Simulation summary

low-density amorphous InGaZnO4 (5.53 g/cm³), O atom (neighbours Ga at 1.87 Å (which has 4 O), Zn at 1.89 Å (4 O), In at 2.06 Å (5 O); 3.23 Å from the defect) at an O vacancy (charge 0; the missing O was bonded to 1 Ga and 3 Zn; nearest metals Zn at 1.7 Å, Ga at 1.8 Å, Zn at 2.2 Å, Zn at 3.3 Å and Zn at 3.5 Å), 1 eV smearing, energy calibration from the experimental ZnO peak position / LAK with a full core hole on r2SCAN geometries (remark: such values missed their lab check; a learned potential made the glass) / O K-edge onset energy (σ = 0.25 Mb): 531.36 eV / O K-edge absorption centroid position in the 528–548 eV window: 538.63 eV / E_peak (O K-edge XAS, peak 1 of 4): 534.9 eV / energy of the 2nd of 4 peaks in the O K-edge XANES: 536.9 eV / energy of the 3rd of 4 peaks in the O K-edge XAS spectrum: 538.6 eV / energy position of peak 4 of 4 in the O K-edge X-ray absorption near-edge structure: 544.6 eV